Relaxed structures from a DFT study of an As vacancy near the interface of Al2O3 on In0.5Ga0.5As(110)

They can include metastable forms and reference structures, such as a clean host or a free molecule. Learned potentials proposed many of the starting structures, and made any amorphous part.

A periodic cell (Al60As53Ga30H4In24O90, charge -3), relaxed in r2SCAN:
261
Lattice="11.849 0 0 0 12.4576 0 0.4713 -0.3127 30.4117" pbc="T T T"
As 1.664 8.448 0.219
As 7.344 8.472 0.218
As 1.689 0.209 0.33
As 1.68 4.313 0.281
As 7.718 0.034 0.438
Ga 9.688 2.77 0.548
As 7.647 4.367 0.493
Ga 3.1 6.393 0.564
Ga 8.77 6.582 0.65
Ga 8.862 10.304 0.695
Ga 2.744 10.513 0.911
Ga 2.849 2.303 0.96
H 8.775 0.766 1.263
In 0.221 8.447 2.426
In 6.107 0.112 2.513
In 0.143 0.178 2.479
In 0.271 4.333 2.515
As 10.409 6.389 2.541
In 6.05 8.428 2.494
In 6.057 4.375 2.574
As 10.433 10.501 2.603
As 4.542 2.231 2.722
As 4.418 6.398 2.666
As 4.465 10.529 2.66
As 10.483 2.289 2.839
As 1.723 0.163 4.647
Ga 9.054 6.404 4.644
As 1.719 8.475 4.632
As 7.671 8.477 4.601
As 7.662 0.17 4.671
As 1.755 4.339 4.716
As 7.673 4.328 4.672
Ga 3.114 6.417 4.718
Ga 3.099 10.554 4.723
Ga 9.048 10.553 4.659
Ga 3.109 2.239 4.768
Ga 9.034 2.252 4.798
In 0.151 0.173 6.745
As 4.503 6.404 6.744
As 10.384 6.389 6.749
In 0.117 8.485 6.709
In 6.104 8.477 6.706
In 6.107 0.201 6.791
In 0.133 4.311 6.792
In 6.089 4.314 6.763
As 4.502 10.56 6.768
As 10.365 10.571 6.76
As 4.463 2.248 6.863
As 10.387 2.239 6.872
As 1.73 0.151 8.85
Ga 3.112 6.366 8.755
Ga 9.043 6.367 8.845
As 1.719 8.451 8.79
As 7.691 8.465 8.806
Ga 3.092 10.524 8.799
Ga 8.981 10.597 8.823
As 7.649 0.259 8.943
Ga 3.078 2.251 8.949
As 1.715 4.322 8.907
As 7.646 4.303 8.895
Ga 9.129 2.307 8.991
As 4.441 6.351 10.81
As 4.504 10.507 10.826
In 11.967 0.221 10.933
As 10.434 6.35 10.911
In 6.07 8.396 10.863
In 11.924 8.516 10.855
As 10.34 10.594 10.867
In 5.954 0.228 11
As 10.603 2.465 11.044
In 5.996 4.247 10.961
As 4.252 2.268 11.163
In 0.613 4.653 11.327
Ga 2.724 6.214 12.588
As 1.717 8.451 12.892
Ga 3.182 10.432 12.881
Ga 8.884 10.451 12.864
As 1.728 -0.042 13.002
As 7.617 0.129 13.03
Ga 9.064 2.161 12.969
As 7.627 4.217 13.037
Ga 9.086 6.258 12.985
As 7.632 8.29 12.968
Ga 2.811 2.158 13.364
In 0.729 3.758 14.653
As 4.168 6.114 14.747
As 10.685 5.963 14.901
In 11.94 8.28 14.943
As 10.226 10.235 14.875
As 4.611 10.408 14.885
In 11.779 12.299 14.898
As 10.525 2.103 14.955
In 5.911 8.135 14.964
In 5.919 4.132 15.069
In 6.291 0.002 15.332
As 4.476 1.972 15.251
Ga 2.602 6.408 16.631
Ga 3.053 10.326 16.742
As 1.589 -0.119 16.934
As 7.884 3.85 16.914
Ga 9.147 5.948 16.878
Ga 8.888 10.213 16.924
Ga 2.831 1.978 17.084
As 7.571 7.958 17.087
As 1.429 8.474 17.143
Ga 9.561 1.844 17.198
As 1.508 4.189 17.252
As 7.865 -0.014 17.464
H 4.036 10.486 17.983
H 7.239 4.053 18.27
O 3.623 6.526 18.254
O 10.308 9.876 18.275
O 10.81 2.689 18.439
O 9.991 5.43 18.814
O 3.402 1.318 18.941
O 10.435 0.344 19.128
O 4.977 3.921 19.12
Al 11.342 4.311 19.051
Al 10.969 11.219 19.209
Al 2.083 0.022 19.297
Al 3.763 5.137 19.313
Al 3.851 7.712 19.534
O 5.144 8.903 19.534
Al 7.028 8.308 19.563
Al 9.726 8.975 19.705
O 8.027 9.745 19.655
O 0.777 11.043 19.729
O 8.747 7.531 19.835
Al 11.136 1.698 19.975
Al 4.02 2.558 20.019
O 6.259 11.447 20.047
O 2.771 3.952 20.213
Al 8.993 5.892 20.199
O 3.18 11.149 20.25
O 1.085 1.241 20.28
O 2.291 8.223 20.331
Al 4.842 10.492 20.294
O 5.934 2.169 20.421
Al 6.235 3.884 20.378
O 0.709 5.564 20.374
O 7.338 5.256 20.502
O 4.493 6.351 20.47
Al 1.876 9.968 20.525
O 11.274 8.401 20.643
O 10.911 3.486 20.713
Al 8.092 11.067 20.746
Al 6.305 0.544 20.772
O 10.048 10.589 20.762
Al 0.777 7.255 20.87
O 8.029 0.381 21.15
O 6.667 7.813 21.343
Al 1.652 4.481 21.474
Al 5.901 6.189 21.567
O 10.647 1.1 21.736
O 3.529 2.029 21.698
Al 1.835 1.66 21.808
O 9.808 5.803 21.826
O 5.43 4.373 21.895
Al 11.173 9.82 21.966
O 5.214 0.277 22.072
O 1.18 9.821 22.143
O 4.967 10.06 22.07
Al 10.175 4.068 22.222
Al 8.985 1.278 22.277
O 7.748 10.334 22.37
O 1.109 3.083 22.511
Al 6.431 9.118 22.509
O 8.705 3.018 22.602
O 2.615 5.305 22.693
O 0.55 6.93 22.674
O 1.381 0.379 22.967
Al 4.804 1.826 23.024
Al 10.607 7.021 22.959
Al 11.432 0.305 23.102
O 5.17 6.464 23.141
O 10.412 8.749 23.16
Al 4.74 11.469 23.241
Al 4.312 4.888 23.329
O 11.028 11.109 23.29
O 11.09 4.256 23.701
Al 1.963 9.527 23.711
O 8.932 0.3 23.756
O 2.872 8.033 23.787
O 6.435 1.819 23.895
Al 1.943 6.478 23.891
Al 7.953 11.241 23.92
O 4.047 0.592 24.149
Al 7.57 3.16 24.125
O 4.261 3.286 24.053
O 6.107 8.608 24.143
O 3.216 10.733 24.121
O 6.264 11.566 24.171
Al 0.426 2.872 24.306
O 11.161 1.421 24.428
Al 4.5 7.51 24.378
Al 2.306 0.472 24.493
O 6.886 4.624 24.632
O 10.076 6.577 24.565
Al 10.713 9.911 24.599
O 2.038 2.143 24.946
O 3.571 5.884 24.891
O 0.666 9.508 24.88
O 8.869 10.129 24.922
Al 11.201 5.224 25.24
Al 6.003 0.501 25.338
Al 9.453 1.127 25.336
O 8.797 2.791 25.353
O 0.88 6.282 25.354
Al 3.665 2.678 25.599
O 12.068 3.749 25.832
Al 6.523 8.378 25.862
O 7.71 0.362 26.034
O 7.494 6.888 26.028
Al 3.309 10.948 25.97
O 2.012 12.142 26.011
Al 9.244 6.928 26.105
O 4.812 7.999 26.094
O 4.937 11.387 26.248
O 5.002 1.705 26.334
Al 6.82 5.188 26.267
O 10.785 10.241 26.386
Al 3.738 5.474 26.634
O 2.931 3.865 26.75
O 10.215 5.613 26.735
O 2.555 9.535 26.701
Al 0.7 9.77 26.732
Al 8.931 9.981 26.744
O 7.095 9.701 26.854
O 10.022 1.32 26.991
O 5.333 5.288 27.051
Al 1.153 6.678 27.113
Al 8.959 2.941 27.169
O 9.425 8.27 27.216
Al 1.238 3.531 27.263
O 2.871 6.836 27.417
O 7.715 4.237 27.468
O 12.125 8.132 27.545
Al 3.735 8.432 27.478
Al 5.752 10.65 27.646
Al 1.691 0.204 27.894
Al 7.948 0.255 27.866
O 0.877 1.881 27.876
O 0.709 5.161 27.948
O 0.678 11.147 27.926
O 9.038 11.303 27.907
Al 4.935 1.132 28.096
O 3.374 0.429 28.153
O 10.371 3.468 28.185
O 6.235 -0.209 28.267
O 7.973 1.954 28.311
Al 10.812 5.136 28.339
O 4.727 9.488 28.399
Al 11.001 1.75 28.514
Al 10.797 11.216 28.535
Al 10.622 8.147 28.586
Al 6.912 3.288 28.885
O 5.382 2.511 29.037
O 10.948 0.25 29.336
O 10.445 6.53 29.335
O 10.558 9.676 29.434
H 4.641 6.086 29.821

A periodic cell (Al60As53Ga30H4In24O90, charge -2, net moment 1 μB), relaxed in r2SCAN:
261
Lattice="11.849 0 0 0 12.4576 0 0.4713 -0.3127 30.4117" pbc="T T T"
As 1.615 4.271 0.246
As 1.603 8.416 0.211
As 7.328 8.455 0.187
As 1.638 0.169 0.33
As 7.58 4.411 0.466
Ga 3.043 6.359 0.536
Ga 9.089 2.389 0.705
Ga 8.806 6.593 0.65
Ga 8.9 10.222 0.701
As 7.82 0.098 0.759
Ga 2.699 10.477 0.893
Ga 2.767 2.266 0.961
H 8.71 0.181 1.981
In 0.107 0.138 2.49
In 0.205 4.308 2.477
In 0.219 8.405 2.455
In 6.028 8.401 2.482
In 5.944 0.107 2.63
In 6.002 4.37 2.586
As 4.361 6.387 2.638
As 10.379 6.373 2.557
As 10.417 10.447 2.632
As 4.453 2.25 2.721
As 4.398 10.47 2.655
As 10.433 2.262 2.774
As 7.619 8.449 4.6
As 1.678 0.145 4.651
As 7.593 0.146 4.71
As 1.684 4.325 4.691
As 7.629 4.3 4.662
Ga 3.073 6.387 4.712
Ga 9.005 6.38 4.656
As 1.682 8.447 4.658
Ga 3.049 10.528 4.736
Ga 8.986 10.527 4.674
Ga 3.042 2.237 4.785
Ga 8.992 2.22 4.775
As 4.461 6.377 6.734
In 6.051 8.457 6.713
In 11.913 8.467 6.727
In 0.106 0.156 6.755
In 6.057 0.186 6.841
As 10.345 2.223 6.85
In 6.049 4.29 6.769
In 11.938 4.299 6.792
As 10.335 6.371 6.75
As 4.456 10.544 6.772
As 10.317 10.556 6.759
As 4.413 2.233 6.862
Ga 3.07 6.349 8.751
As 1.678 8.434 8.792
As 7.647 8.451 8.803
Ga 3.047 10.508 8.808
Ga 8.936 10.583 8.831
As 1.689 0.137 8.851
As 1.67 4.309 8.902
As 7.607 4.288 8.893
Ga 8.997 6.354 8.85
As 7.613 0.247 8.967
Ga 3.032 2.24 8.954
Ga 9.092 2.294 8.986
As 4.407 6.339 10.799
As 4.469 10.496 10.826
In 11.93 0.21 10.94
As 10.397 6.339 10.905
In 6.032 8.385 10.87
In 11.887 8.504 10.862
As 10.305 10.583 10.864
In 5.912 0.219 11.022
As 10.57 2.457 11.033
In 5.96 4.234 10.965
As 4.212 2.26 11.161
In 0.58 4.647 11.33
Ga 2.699 6.211 12.585
As 1.687 8.443 12.89
Ga 3.153 10.424 12.887
Ga 8.852 10.444 12.864
As 1.704 -0.047 12.998
As 7.587 0.12 13.038
Ga 9.033 2.153 12.963
As 7.596 4.209 13.034
Ga 9.053 6.248 12.981
As 7.603 8.282 12.968
Ga 2.78 2.156 13.368
In 0.704 3.755 14.657
As 4.145 6.11 14.745
As 10.504 2.097 14.942
As 10.66 5.952 14.888
In 11.91 8.268 14.94
As 10.206 10.231 14.866
As 4.583 10.401 14.893
In 11.758 12.294 14.896
In 5.889 8.132 14.971
In 5.896 4.13 15.075
As 4.459 1.968 15.242
In 6.267 -0.006 15.344
Ga 2.584 6.414 16.631
Ga 3.011 10.309 16.741
As 1.572 -0.117 16.932
As 7.873 3.85 16.912
Ga 9.136 5.949 16.874
Ga 8.887 10.215 16.924
Ga 2.821 1.978 17.073
As 7.569 7.959 17.083
As 1.387 8.46 17.144
Ga 9.542 1.844 17.185
As 1.502 4.189 17.253
As 7.858 -0.015 17.465
H 3.984 10.445 17.993
O 3.619 6.544 18.246
H 7.245 4.041 18.279
O 10.323 9.883 18.264
O 10.79 2.69 18.425
O 9.996 5.436 18.807
O 3.415 1.329 18.927
Al 11.339 4.306 19.019
O 10.45 0.346 19.115
O 4.986 3.94 19.103
Al 10.995 11.226 19.191
Al 2.101 0.032 19.287
Al 3.772 5.155 19.302
Al 3.869 7.728 19.524
O 5.165 8.915 19.527
Al 7.05 8.32 19.552
O 8.048 9.757 19.646
Al 9.748 8.988 19.7
O 0.799 11.054 19.728
O 8.772 7.545 19.83
Al 11.153 1.704 19.951
Al 4.036 2.574 19.998
O 6.275 11.455 20.037
O 2.789 3.966 20.209
Al 9.016 5.909 20.201
O 1.103 1.253 20.269
O 2.317 8.248 20.331
Al 4.861 10.501 20.286
O 3.204 11.172 20.256
O 5.95 2.19 20.406
Al 6.251 3.906 20.355
O 0.744 5.598 20.391
O 7.358 5.275 20.498
O 4.516 6.365 20.456
Al 1.901 9.988 20.526
O 11.296 8.419 20.649
Al 6.325 0.561 20.738
O 10.944 3.503 20.698
Al 8.117 11.084 20.729
O 10.068 10.603 20.753
Al 0.805 7.282 20.878
O 8.049 0.403 21.117
O 6.693 7.83 21.335
Al 1.678 4.506 21.469
Al 5.926 6.208 21.551
O 10.672 1.115 21.712
O 3.553 2.043 21.683
Al 1.859 1.679 21.789
O 9.834 5.823 21.835
O 5.455 4.389 21.884
Al 11.191 9.834 21.959
O 5.249 0.3 22.057
O 1.202 9.841 22.144
O 4.992 10.071 22.067
Al 9.008 1.301 22.236
Al 10.217 4.088 22.211
O 7.773 10.355 22.359
O 1.137 3.099 22.506
Al 6.463 9.133 22.5
O 8.741 3.04 22.591
O 2.638 5.322 22.701
O 0.579 6.962 22.692
O 1.416 0.398 22.959
Al 4.836 1.854 22.993
Al 10.636 7.039 22.974
Al 11.465 0.32 23.069
O 5.195 6.489 23.125
O 10.433 8.767 23.168
Al 4.773 11.488 23.215
Al 4.342 4.913 23.315
O 11.049 11.131 23.281
O 8.948 0.327 23.717
O 11.126 4.278 23.701
Al 1.988 9.552 23.706
O 2.903 8.061 23.801
O 6.463 1.851 23.88
Al 1.973 6.503 23.892
Al 7.976 11.262 23.906
O 4.293 3.307 24.037
O 4.097 0.619 24.144
Al 7.595 3.196 24.102
O 6.151 8.624 24.14
O 3.241 10.768 24.117
O 6.284 11.58 24.16
Al 0.464 2.89 24.289
O 11.186 1.447 24.39
Al 4.54 7.534 24.372
Al 2.352 0.482 24.48
O 6.908 4.652 24.629
O 10.125 6.599 24.597
Al 10.736 9.933 24.589
O 2.073 2.155 24.94
O 3.619 5.912 24.892
O 0.701 9.55 24.884
O 8.89 10.168 24.93
Al 11.233 5.231 25.246
Al 6.011 0.535 25.288
Al 9.486 1.177 25.252
O 8.823 2.833 25.341
O 0.917 6.287 25.366
Al 3.704 2.696 25.576
O 12.089 3.744 25.839
Al 6.569 8.405 25.86
O 7.731 0.394 25.979
O 7.536 6.91 26.041
Al 3.358 10.954 25.961
O 2.074 12.168 26.02
Al 9.287 6.932 26.137
O 4.851 8.036 26.092
O 5.026 1.712 26.329
Al 6.857 5.214 26.263
O 4.979 11.401 26.266
O 10.804 10.243 26.374
Al 3.792 5.506 26.63
O 2.988 3.893 26.731
O 2.577 9.574 26.73
Al 0.712 9.808 26.733
O 10.221 5.565 26.754
Al 8.984 10.006 26.757
O 10.066 1.349 26.904
O 7.145 9.721 26.872
O 5.382 5.314 27.071
Al 1.193 6.704 27.115
Al 9 2.964 27.162
Al 1.309 3.564 27.238
O 9.465 8.282 27.246
O 2.911 6.861 27.416
O 7.755 4.242 27.46
Al 3.771 8.458 27.476
O 12.162 8.159 27.552
Al 5.793 10.658 27.661
Al 7.967 0.278 27.759
O 0.959 1.886 27.812
Al 1.768 0.205 27.858
O 0.745 5.175 27.937
O 0.655 11.219 27.925
O 9.081 11.358 27.932
Al 4.978 1.123 28.085
O 3.434 0.399 28.198
O 6.309 -0.204 28.287
Al 11.089 1.737 28.308
O 8.027 1.946 28.298
O 10.419 3.424 28.305
Al 10.858 5.124 28.361
O 4.765 9.498 28.413
Al 10.672 8.169 28.602
Al 10.814 11.304 28.625
Al 6.93 3.289 28.845
O 5.416 2.507 29.01
O 10.486 6.537 29.339
O 10.934 0.406 29.352
O 10.587 9.718 29.454
H 4.582 6.04 29.795

A periodic cell (Al60As53Ga30H4In24O90, charge -1), relaxed in r2SCAN:
261
Lattice="11.849 0 0 0 12.4576 0 0.4713 -0.3127 30.4117" pbc="T T T"
As 1.64 4.188 0.183
As 1.624 8.313 0.196
As 7.369 8.301 0.195
As 1.64 0.057 0.328
As 7.799 4.174 0.439
Ga 3.083 6.263 0.496
Ga 9.06 1.939 0.687
Ga 8.899 6.479 0.669
Ga 8.952 10.058 0.743
As 7.721 12.32 0.828
Ga 2.763 2.171 0.914
Ga 2.726 10.373 0.857
H 8.53 12.319 2.109
In 0.234 4.198 2.416
In 0.183 -0.018 2.528
In 6.111 4.241 2.531
In 0.281 8.294 2.461
In 6.062 8.289 2.49
As 4.427 6.247 2.584
As 10.439 6.269 2.576
As 4.406 10.339 2.639
In 5.844 0.027 2.746
As 10.485 2.102 2.661
As 4.444 2.2 2.686
As 10.454 10.32 2.66
As 7.664 4.199 4.649
As 7.639 8.341 4.605
As 1.728 0.035 4.67
As 7.604 0.044 4.718
Ga 9.008 2.115 4.7
As 1.683 4.217 4.653
Ga 3.122 6.254 4.672
Ga 9.038 6.28 4.662
As 1.734 8.322 4.654
Ga 3.082 10.407 4.741
Ga 9.001 10.415 4.688
Ga 3.058 2.154 4.778
As 4.48 6.273 6.71
In 6.067 8.356 6.722
In 11.944 8.37 6.72
In 0.127 0.065 6.759
As 4.427 2.148 6.849
As 10.363 2.131 6.779
In 0.106 4.212 6.776
In 6.074 4.193 6.762
As 10.356 6.284 6.75
As 4.484 10.45 6.77
As 10.343 10.462 6.753
In 6.07 0.102 6.862
Ga 3.082 6.269 8.733
As 1.704 0.062 8.849
As 1.697 8.358 8.785
As 7.663 8.371 8.803
Ga 3.062 10.434 8.805
Ga 8.955 10.5 8.828
Ga 3.043 2.168 8.948
Ga 9.105 2.214 8.944
As 1.679 4.234 8.885
As 7.627 4.21 8.878
Ga 9.014 6.277 8.854
As 7.635 0.166 8.964
As 4.422 6.277 10.779
As 4.479 10.438 10.821
In 11.936 0.152 10.937
As 10.407 6.279 10.905
In 6.041 8.327 10.871
In 11.897 8.443 10.856
As 10.317 10.521 10.858
In 5.92 0.164 11.021
As 10.578 2.399 10.995
In 5.971 4.17 10.954
As 4.219 2.202 11.149
In 0.599 4.596 11.325
Ga 2.72 6.178 12.576
Ga 9.037 2.117 12.938
As 1.695 8.403 12.881
Ga 3.157 10.389 12.884
Ga 8.856 10.406 12.857
As 1.707 -0.081 12.995
As 7.593 0.083 13.03
As 7.6 4.17 13.021
Ga 9.053 6.209 12.978
As 7.607 8.246 12.967
Ga 2.771 2.129 13.364
In 0.691 3.74 14.664
As 4.15 6.095 14.743
As 10.5 2.075 14.926
As 10.65 5.932 14.887
In 11.905 8.242 14.925
As 10.211 10.212 14.857
As 4.576 10.383 14.897
In 11.761 12.276 14.895
In 5.891 8.119 14.974
In 5.901 4.113 15.067
As 4.457 1.956 15.232
In 6.261 -0.021 15.335
Ga 2.583 6.422 16.626
Ga 2.99 10.3 16.738
As 1.574 -0.108 16.931
As 7.87 3.853 16.908
Ga 9.126 5.957 16.879
Ga 8.888 10.22 16.912
Ga 2.822 1.99 17.068
As 7.566 7.969 17.087
As 1.365 8.454 17.133
Ga 9.533 1.849 17.177
As 1.501 4.199 17.251
As 7.854 -0.016 17.452
H 3.951 10.419 17.999
O 3.614 6.576 18.244
H 7.233 4.025 18.274
O 10.322 9.909 18.26
O 10.774 2.717 18.416
O 9.986 5.465 18.802
O 3.411 1.362 18.928
Al 11.325 4.329 19.005
O 10.446 0.378 19.104
O 4.982 3.978 19.108
Al 10.991 11.257 19.177
Al 2.097 0.066 19.287
Al 3.77 5.195 19.308
Al 3.865 7.767 19.518
O 5.166 8.95 19.533
Al 7.047 8.354 19.554
O 8.04 9.793 19.644
Al 9.741 9.025 19.698
O 0.793 11.089 19.729
O 8.769 7.581 19.832
Al 11.147 1.736 19.941
Al 4.03 2.613 19.996
O 6.266 11.496 20.043
O 2.785 4.006 20.213
Al 9.012 5.945 20.199
O 1.097 1.29 20.267
O 2.314 8.291 20.329
Al 4.856 10.535 20.29
O 3.201 11.211 20.257
O 5.941 2.232 20.419
Al 6.245 3.949 20.362
O 0.745 5.645 20.398
O 7.354 5.314 20.5
O 4.511 6.407 20.459
Al 1.899 10.029 20.526
Al 6.316 0.601 20.743
O 10.942 3.541 20.691
O 11.289 8.46 20.653
O 10.06 10.644 20.745
Al 8.11 11.124 20.722
Al 0.802 7.327 20.878
O 8.043 0.446 21.112
O 6.693 7.87 21.341
Al 1.675 4.553 21.471
Al 5.921 6.253 21.555
O 10.668 1.156 21.705
O 3.547 2.085 21.685
Al 1.853 1.726 21.784
O 9.834 5.865 21.835
O 5.452 4.437 21.895
Al 11.184 9.881 21.949
O 5.245 0.345 22.069
O 1.194 9.889 22.143
O 4.984 10.111 22.075
Al 9.003 1.344 22.227
Al 10.221 4.131 22.206
O 7.762 10.405 22.359
O 1.134 3.144 22.51
Al 6.46 9.174 22.502
O 8.743 3.083 22.595
O 2.628 5.37 22.711
O 0.573 7.016 22.698
O 1.417 0.446 22.963
Al 4.83 1.907 22.99
Al 10.629 7.088 22.969
Al 11.467 0.366 23.058
O 5.185 6.544 23.128
O 10.427 8.818 23.165
Al 4.768 11.53 23.217
Al 4.332 4.968 23.315
O 11.039 11.18 23.272
O 8.937 0.373 23.713
O 11.123 4.327 23.706
Al 1.972 9.605 23.705
O 2.893 8.12 23.811
O 6.457 1.905 23.884
Al 1.964 6.561 23.895
Al 7.962 11.308 23.905
O 4.288 3.362 24.039
Al 7.596 3.249 24.098
O 6.149 8.671 24.148
O 3.228 10.822 24.126
O 4.097 0.672 24.159
O 6.268 11.621 24.176
Al 0.462 2.943 24.29
O 11.186 1.496 24.381
Al 4.534 7.595 24.376
Al 2.351 0.532 24.482
O 6.925 4.705 24.644
O 10.121 6.659 24.6
Al 10.723 9.982 24.576
O 3.613 5.975 24.898
O 0.702 9.627 24.9
O 8.866 10.21 24.934
O 2.068 2.202 24.958
Al 9.498 1.222 25.232
Al 11.228 5.29 25.244
Al 6 0.597 25.274
O 8.822 2.87 25.342
O 0.907 6.35 25.374
Al 3.704 2.752 25.577
O 12.086 3.798 25.848
Al 6.56 8.476 25.871
O 2.056 -0.244 26.028
O 7.72 0.431 25.972
Al 3.34 10.992 25.959
O 7.531 6.978 26.058
Al 9.282 7.002 26.139
O 4.825 8.143 26.097
O 5.026 1.767 26.335
Al 6.856 5.276 26.273
O 10.78 10.303 26.347
O 4.948 11.449 26.294
Al 3.787 5.575 26.632
O 2.996 3.953 26.735
O 10.204 5.619 26.753
O 2.53 9.679 26.811
Al 0.661 9.921 26.754
Al 8.991 10.073 26.765
O 10.088 1.381 26.884
O 7.143 9.788 26.899
Al 8.989 3.013 27.147
O 5.38 5.407 27.072
Al 1.181 6.787 27.118
Al 1.32 3.638 27.24
O 9.463 8.345 27.267
O 2.9 6.931 27.415
O 7.739 4.277 27.471
Al 3.746 8.531 27.496
O 12.154 8.249 27.568
Al 7.929 0.313 27.735
Al 5.772 10.704 27.679
Al 1.765 0.288 27.815
O 0.95 1.947 27.817
O 0.744 5.243 27.935
O 0.509 11.424 27.959
O 9.083 11.433 27.974
Al 4.969 1.183 28.085
O 3.404 0.511 28.224
Al 11.09 1.825 28.249
O 6.289 -0.154 28.301
O 8.046 1.965 28.282
O 10.408 3.478 28.309
Al 10.858 5.183 28.347
O 4.753 9.547 28.453
Al 10.671 8.234 28.615
Al 10.732 11.458 28.788
Al 6.957 3.301 28.853
O 5.434 2.55 29.023
O 10.513 6.586 29.343
O 10.706 0.678 29.506
O 10.592 9.791 29.49
H 4.612 5.95 29.747
